DFT results

Compound; System; Method; Remark; Result
oxygen vacancy near the Al2O3/GaN(0001) interface; Ga-face (0001) GaN/amorphous Al2O3 interface 1, 1.1 Å on the a-Al2O3 side, bonded to 2 Al + 1 Ga; hybrid DFT (HSE06); "one site in one model; a metastable level; includes a wider rearrangement of the stack; not converged with the cell's size; this method missed its lab check"; "(+1/0) charge transition level above the VBM of GaN 2.35 eV; EC − Et (+1/0, GaN) 0.86 eV; E(+1/0) − EV, with EV of amorphous Al2O3 2.89 eV; separation between the amorphous Al2O3 conduction-band edge and the +1/0 trap level, EC − Et 2.54 eV"
an O vacancy near the interface of SiO2 on GaN(1-100); 4.3 Å into the amorphous SiO2 from interface 2, at a site bonded to 2 Si; HISS; "one site in one model; not converged with the cell's size; the same calculation in HSE06 missed its lab check"; (+2/0) charge transition level above the VBM of GaN 2.70 eV
interstitial H at the interfaces of Si3N4 on both polar surfaces of GaN; Si3N4 side of interface 2 between N-polar GaN(000-1) and amorphous Si3N4, depth 2.5 Å, coordinated by 1 N in the +1 charge state and 1 Si in the -1 state; DFT (r2SCAN); "one site in one model; one charge is only metastable; the H stays a proton, with its electrons on the stack's own atoms; the same calculation in HSE06 missed its lab check"; (+1/0) charge transition level above the VBM of GaN 3.46 eV
interstitial H in the near-interface region of a pseudomorphic Al0.25Ga0.75N/GaN(0001) heterostructure; 5.3 Å from interface 1 on the GaN side, Ga-polar GaN(0001)/Al0.25Ga0.75N, bound to 1 N in the +1 charge state and 3 Ga in the -1 state; DFT (r2SCAN); "one site in one model; the same calculation in HSE06 missed its lab check"; (+1/-1) charge transition level above the VBM of GaN 2.26 eV